Calculated properties

With DFT (PBEsol), we obtain for the (100) surface of CsLiCdTe2 (I-4m2) (4.6 Å film) an ionization potential (IP) of 4.61 eV.

Calculations on a (11-20) slab of rhombohedral KTlO₂ (R-3m) (8.6 Å thick) with r2SCAN meta-GGA yield an ionization potential (IP) of 4.78 eV.

Calculations on a (010) slab of monoclinic SnGe₃Se₃Te (Cm) (4.1 Å thick) with HSE06 hybrid DFT yield an ionization potential (IP) of 5.20 eV.

With HISS, we obtain for a (10-10) slab of trigonal ScAl₅N₆ (P31m) (9.6 Å thick) an ionization potential (IP) of 7.15 eV.

Calculations on a (110) slab of monoclinic CaBi₂O₄ (C2/m) (13.3 Å thick) with r2SCAN+D3(BJ)-ATM yield an ionization potential (IP) of 5.86 eV.

With r2SCAN meta-GGA, we obtain for the (10-10) surface of NaLuO2 (R-3m) (9.5 Å film) an ionization potential (IP) of 2.78 eV.

With r2SCAN meta-GGA, we obtain for a sheet of InSbSe3 (remark: doubtful) an ionization potential (IP) of 5.50 eV.

With rev-vdW-DF2, we obtain for a (11-20) slab of rhombohedral Sr₂AuN (R-3m) (3.8 Å thick) an ionization potential (IP) of 2.84 eV.

Calculations on a (11-20) slab of rhombohedral LaZnPS (R-3m) (8.6 Å thick) with DFT (PBEsol) yield an ionization potential (IP) of 4.38 eV.

With HSE06 hybrid DFT, we obtain for the (11-20) surface of CsYCdBr6 (P312) (7.2 Å film) an ionization potential (IP) of 7.49 eV.

With DFT-LDA, we obtain for the (100) surface of PbSbO2I (Cmcm) (5.7 Å film) an ionization potential (IP) of 6.43 eV.

With HSE06 hybrid DFT, we obtain for a (100) slab of tetragonal YbVO₄ (I4₁/amd) (3.5 Å thick) (remark: doubtful: this k-mesh is coarse for a metal) an ionization potential (IP) of 8.13 eV.

With optPBE-vdW, we obtain for a (11-20) slab of rhombohedral SrGe₂ (R-3m) (8.2 Å thick) an ionization potential (IP) of 3.44 eV.

Calculations on a (010) slab of monoclinic ordered Hg₀.₂₅Zn₀.₇₅Te (Cm) (8.7 Å thick) with HSE06 hybrid DFT yield an ionization potential (IP) of 5.65 eV.

With r2SCAN+SOC, we obtain for the (100) surface of Mg2La2Sb2N (I4/mmm) (9.1 Å film) an ionization potential (IP) of 3.35 eV.

Calculations on a (010) slab of monoclinic NbVO₅ (P2₁/m) (9.2 Å thick) with vdW-DF yield an ionization potential (IP) of 6.54 eV.